First-principles data

LDA run on GaRu3 (#51) finished: magnetization M = 0.00 μ_B/atom
r2SCAN run on Pd3Ni2Fe (#65) finished: magnetization M = 1.01 μ_B/atom
r2SCAN run on MoScMgNaO6 (#5) finished: magnetization M = 0.00 μ_B/atom
r2SCAN+D4 run on Sb4Te7 (R-3m) finished: magnetization M = 0.00 μ_B/atom
r2SCAN run on Co3Th (#63) finished: magnetization M = 0.00 μ_B/atom
r2SCAN run on SnBa2S4 (#14) finished: magnetization M = 0.00 μ_B/atom
r2SCAN+rVV10 run on ScNa3Cl6 (#148) finished: magnetization M = 0.00 μ_B/atom
r2SCAN run on LaAu2Cd9 (I41/amd) finished: magnetization M = 0.00 μ_B/atom
HSE06 run on SrTa2O6 (P-31m) finished: magnetization M = 0.00 μ_B/atom
r2SCAN+rVV10 run on Li2CdSe2 (Pmn21) finished: magnetization M = 0.00 μ_B/atom
r2SCAN0 run on CuCa16Ba7Br48 (#8) (remark: the magnetic order is undecided) finished: magnetization M = 0.01 μ_B/atom
HSE06 run on AcBiAl2O6 (Pmc21) finished: magnetization M = 0.00 μ_B/atom
r2SCAN+rVV10 run on Be2AsBr (#33) finished: magnetization M = 0.00 μ_B/atom
r2SCAN run on NaCs2 (#136) finished: magnetization M = 0.01 μ_B/atom
r2SCAN run on HfGe2 (Immm) finished: magnetization M = 0.00 μ_B/atom
r2SCAN run on lanthanum oxycyanamide (#64) finished: magnetization M = 0.00 μ_B/atom